First-principles data

crystal; symmetry; system; theory; remark; result
ZrGa2; Cmmm, orthorhombic; DFT-r2SCAN optimised structure, a0 < c0 < b0; HSE; -; ballistic conductance per unit area across the (111) plane 0.418 ×10¹⁵ S/m²
gas-phase reaction GaH2(OEt) → GaH2(OH) + C2H4; -; -; transition-state theory on PBE0-D3(BJ); not checked against measurements; "log10 k_uni (s⁻¹) in the high-pressure limit at 200 °C -15.3; log10 k_uni (s⁻¹) in the high-pressure limit at 300 °C -10.3; log10 k_uni (s⁻¹) in the high-pressure limit at 400 °C -6.7"
the aqueous cleavage of the Si-F bond of SiH(SiH3)2-F (a cluster model of silicon after a halogen's etch) by acid hydrolysis with H3O⁺; -; 3 further explicit waters, etchant at 1 mol/L, associative path; PBE0-D3(BJ)/SMD//B3LYP-D4; "this method missed its lab check; the change with temperature is unreliable; probably too high, as the hydronium must stay beside the bond"; "log10(k_Eyring/s⁻¹) per bond at 80 °C with 1 mol/L etchant -1.7; log10(k_Eyring/s⁻¹) per bond at 160 °C with 1 mol/L etchant -0.8"
*TiI2 → *TiI + *I on Al3Ti(110) (Al-terminated); -; -; optB88-vdW//rev-vdW-DF2; "the same calculation in rev-vdW-DF2 missed its lab check; the program warned about an electronic state"; activation barrier relative to the adsorbed reactant 0.65 eV
bare Cu(111); -; "reaction Hf(NMe2)4 → C8H23HfN4* + H* (by C-H scission; Hf(NMe2)4 = tetrakis(dimethylamido)hafnium) at a full inhibitor layer of 3-hexyne (bound by hexyne → C6H9* + ½ H2; 2.7 per nm²), 1.48 nm² cell, gas at 10 Pa"; transition-state theory on r2SCAN+rVV10; "not checked against measurements; a product has no bond to the surface, and might desorb; an unconfirmed saddle; assumes that the H is carried off; the inhibitors move aside, over an unknown barrier; with estimated vibrations"; "log10 of the net rate per site in s⁻¹ at 150 °C, for this reaction in the absence of competing ones -15.7; log10 of the net rate per site in s⁻¹ at 250 °C, for this reaction in the absence of competing ones -13.8; log10 of the net rate per site in s⁻¹ at 350 °C, for this reaction in the absence of competing ones -12.4"
gas-phase reaction HfMe4 → HfMe3 + Me; -; -; a collision-limit estimate on ωB97M(2)//PBE0-D3(BJ); not checked against measurements; "log10 of the upper-bound first-order rate constant (s⁻¹) in the high-pressure limit at 200 °C -19.4; log10 of the upper-bound first-order rate constant (s⁻¹) in the high-pressure limit at 300 °C -12.8; log10 of the upper-bound first-order rate constant (s⁻¹) in the high-pressure limit at 400 °C -8.1"
amorphous In-Zn oxide (In:Zn = 1:2); -; O atom (bonded to 2 In and 1 Zn at 1.90 to 2.14 Å), defect-free, quenched sample 2; HSE06 on r2SCAN geometries; "such values missed their lab check; a learned potential made the glass"; ¹⁷O QCC (C_Q) 4.35 MHz
isolated slab with 8 metal-atom layers built from bulk ferroelectric Pca21 ZrO2 in the (011) orientation; -; polar axis c, in-plane lattice relaxed, with areas as cut, with 1 × (OH⁻ added on the positive face and H⁺ added on the negative face) per 38 Å² cell; HSE06 on r2SCAN+rVV10 geometries; "not checked against measurements; sensitive to the arrangement of H; the k-mesh can miss a band edge"; "ionization energy (IE) of the surface toward which the polarization points 7.82 eV; IP (P⁻ surface) 6.82 eV; depth of the conduction band minimum below the vacuum level of the positive polar face 2.66 eV; depth of the conduction band minimum below the vacuum level of the negative polar face 1.66 eV; calculated E_gap (counting any surface states) 5.16 eV"
gallium monoarsenide; F-43m, cubic; tensile loading in the [210] direction, uniaxial stress state; r²SCAN; -; smallest Christoffel matrix eigenvalue ρv² over all directions at 20% tensile strain 7.4 GPa
pre-reaction complex of the gas-phase oxidative addition Co(CH2CHCH2)(CO)2 + SiH2Cl2 → Co(CH2CHCH2)(SiH2Cl)Cl(CO)2; -; singlet state; PW6B95-D3(BJ)//ωB97X-D3(BJ); not checked against measurements; H − H(separated reactants) at 298 K -38.4 kJ/mol
reaction Pt(CH3)2(Cp)* → Pt(CH3)(Cp)* + CH3* on Si-terminated PtSi(011) (axes b < a < c); -; -; harmonic transition-state theory on RPBE//rev-vdW-DF2; the barrier may be far too high, as the path may not begin at the reactant's lowest pose; "log10 kf(200 °C) in s⁻¹ 7.5; log10 kf(300 °C) in s⁻¹ 8.6; log10 kf(400 °C) in s⁻¹ 9.3"
zinc-blende carborundum; -; cobalt substitutional on silicon, lowest-energy configuration for each charge state; HSE; "the spin is unsure; not checked against measurements"; "formation enthalpy change ΔHf of the defect (q = -1, EF = E_VBM) at -1.5% hydrostatic volumetric strain 82 meV; formation enthalpy change ΔHf of the defect (q = -1, EF = E_VBM) at +1.5% hydrostatic volumetric strain -82 meV; formation energy relative to the unstrained crystal at -2% biaxial strain in the (001) plane, most stable orientation, defect charge -1, Fermi energy at the valence band edge -10 meV; formation energy relative to the unstrained crystal at +2% biaxial strain in the (001) plane, most stable orientation, defect charge -1, Fermi energy at the valence band edge -348 meV; strain-induced shift in formation energy for the lowest-energy defect orientation, uniaxial stress along [110], -1% strain, q = -1, EF = E_VBM -48 meV; strain-induced shift in formation energy for the lowest-energy defect orientation, uniaxial stress along [110], +1% strain, q = -1, EF = E_VBM -89 meV"
the reaction CH3CH* → CH3* + CH* on Ru(10-15); -; -; r2SCAN+rVV10//rev-vdW-DF2; not checked against measurements; reaction energy relative to isolated adsorbed species, without coadsorbate interactions -0.77 eV
α-quartz silicon(IV) oxide; -; chromium substitutional on silicon, charge +1, spin 1/2, about C2 symmetry, nucleus: Si with 4 O at 1.59 to 1.67 Å, 3.17 Å from the atom with the most spin, mean of 2 alike; PBEsol on HSE06 geometries; the isotropic part lacks core polarization; "²⁹Si isotropic hyperfine coupling constant -6.64 MHz; anisotropic HF interaction constant b for ²⁹Si (defined by A∥ = a + 2b) -0.93 MHz"
gaseous ZrCl3(O2CH); -; name: trichloro(formato)zirconium; ωB97X-D3(BJ); -; "q_Hirshfeld(Zr) 0.69 e; Hirshfeld q_min(Cl) -0.19 e; most positive stockholder (Hirshfeld) charge of any Cl atom -0.17 e; Hirshfeld charge on the formato ligand -0.17 e"
Ga dangling bond (backed by three N) with Ge in place of the Ga near the interface of SiO2 on the polar faces of GaN; -; 0.7 Å deep in GaN, interface 1, Ga-face (0001) GaN/SiO2; HISS; "one site in one model; the same calculation in HSE06 missed its lab check"; "E(+2/+1) − EV, with EV of GaN 1.54 eV; E(+1/0) − EV, with EV of GaN 2.35 eV"